Computed values

At the r2SCAN+rVV10 level, InSiS3 (P-31m, #162) shows a high-frequency edge of the phonon DOS of 591 cm⁻¹, a mean phonon frequency of 252 cm⁻¹, a Debye temperature θD from the average phonon frequency of 484 K, a largest phonon band gap of 89 cm⁻¹, an E_ZPE of 46.9 meV per atom and a heat capacity per unit mass at constant volume and 298 K of 0.450 J g⁻¹ K⁻¹. At the DFT (r2SCAN) level, BiZrSi2O8 (I-4m2) (remark: has imaginary modes; may be too low, without LO-TO splitting) shows a high-frequency edge of the phonon DOS of 1012 cm⁻¹. At the r2SCAN+U level, nickel cobalt chromium oxide (NiCoCrO4) (P4_122, #91) (remark: may be too low, without LO-TO splitting) shows a high-frequency edge of the phonon DOS of 677 cm⁻¹. At the DFT (r2SCAN) level, Na4Ga3Ge3O12I (P-43n, #218) shows a high-frequency edge of the phonon DOS of 891 cm⁻¹, a mean phonon frequency of 353 cm⁻¹, a Debye temperature θD from the average phonon frequency of 677 K, a largest phonon band gap of 192 cm⁻¹, an E_ZPE of 65.7 meV per atom and a heat capacity per unit mass at constant volume and 298 K of 0.523 J g⁻¹ K⁻¹.